formula & symmetry & system & method & result \\
\hline
TaSnS$_{3}$Se & P3m1 & neutral vacant Se site, 24-atom cell & LDA & density of states within about 0.4 eV of the Fermi level 0.264 states/eV per atom \\
InAl2C & C2/m & - & LDA & density of states within about 0.4 eV of the Fermi level 0.142 states/eV per atom \\
Pd$_{9}$Cu$_{2}$Zn & P4/mmm & - & HSE06 & density of states within about 0.4 eV of the Fermi level 0.660 states/eV per atom \\
Ti3NbGe5Si3 & P2 & neutral Nb-on-Ge antisite (next to 8 Ge, 2 Nb, 1 Si and 3 Ti), 36-atom cell & revTPSS & density of states within about 0.4 eV of the Fermi level 0.382 states/eV per atom \\
D03 Fe$_{3}$Si & - & Mn substituting for Fe (next to 4 Fe and 4 Si), 16.7% Mn & vdW-DF2 & density of states within about 0.4 eV of the Fermi level 0.959 states/eV per atom; spin polarisation near the Fermi level 34.75 %; net spin moment of the cell 6.835 μB; largest spin moment on one atom 2.234 μB \\
Y4AgSeS2 & P2/m & neutral Ag-on-Se antisite, 32-atom cell & PBEsol & density of states within about 0.4 eV of the Fermi level 0.529 states/eV per atom \\
La$_{2}$YSc & Cm & neutral vacant La site (site 2 of 2), 36-atom cell & LDA & density of states within about 0.4 eV of the Fermi level 1.407 states/eV per atom \\
Zr2AgIn & P4/mmm & - & r²SCAN & density of states within about 0.4 eV of the Fermi level 0.762 states/eV per atom \\
CaMgLa4Se6 & P2/m & - & PBEsol & density of states within about 0.4 eV of the Fermi level 0.400 states/eV per atom \\
HfTiTe4 & P2/m & Ta substituting for Hf, 1 in 4 & HSE06+D3(BJ) & density of states within about 0.4 eV of the Fermi level 0.340 states/eV per atom \\
CoAl7 & P2/m & - & LDA & density of states within about 0.4 eV of the Fermi level 0.467 states/eV per atom \\
Ni$_{8}$Sn$_{2}$Sb & Immm & - & BEEF-vdW & density of states within about 0.4 eV of the Fermi level 0.770 states/eV per atom \\
Ti$_{4}$InSnC$_{2}$ & P-6m2 & Zn substituting for In, 1 in 4 & r2SCAN+SOC & density of states within about 0.4 eV of the Fermi level 0.391 states/eV per atom \\
CrB-type TaB & - & Nb substituting for Ta, 7.14% Nb & r2SCAN+D3(BJ) & density of states within about 0.4 eV of the Fermi level 0.198 states/eV per atom \\
Ge$_{8}$SiC & Imm2 & Al substituting for Si, 1 in 5 & PBEsol & density of states within about 0.4 eV of the Fermi level 0.128 states/eV per atom \\
Ba2Mg4Sn3Ge & P-4m2 & neutral Sn vacancy (4-fold site), 30-atom cell & HSE06 & density of states within about 0.4 eV of the Fermi level 0.222 states/eV per atom \\
AgMnTiS$_{4}$ & Imma & neutral interstitial Mn, 28-atom cell & HSE06 & density of states within about 0.4 eV of the Fermi level 0.167 states/eV per atom; spin polarisation near the Fermi level 8.53 %; net spin moment of the cell 5.32 μB; largest spin moment on one atom 4.237 μB \\
Ti11PdIr4 & Cc & far pair & HSEsol & density of states within about 0.4 eV of the Fermi level 0.790 states/eV per atom \\
Ti$_{4}$NbCN$_{4}$ & R-3m & - & r2SCAN+SOC & density of states within about 0.4 eV of the Fermi level 0.370 states/eV per atom \\
Y$_{2}$Rh$_{2}$Zn & Immm & - & PBEsol & density of states within about 0.4 eV of the Fermi level 0.535 states/eV per atom; shear modulus (Hill average) 38.07 GPa; Young's modulus (Hill average) 103.0 GPa; Poisson's ratio (Hill average) 0.352 \\
Ta$_{2}$W$_{5}$MoN$_{8}$ & P1 & neutral vacant W site (site 2 of 5), 32-atom cell & HSE06 & density of states within about 0.4 eV of the Fermi level 0.297 states/eV per atom \\
D88 Zr$_{5}$Si$_{3}$ & - & In substituting for Zr (15-fold site), 1 in 20 & r2SCAN+SOC & density of states within about 0.4 eV of the Fermi level 0.517 states/eV per atom \\
Ru2CuAl3 & P4/nmm & neutral B interstitial, 24-atom cell & LDA & density of states within about 0.4 eV of the Fermi level 0.363 states/eV per atom \\
Ta$_{8}$Nb$_{2}$C$_{5}$ & P-1 & Ti substituting for Ta (site 1 of 4), 1 in 16 & PBEsol & density of states within about 0.4 eV of the Fermi level 0.376 states/eV per atom \\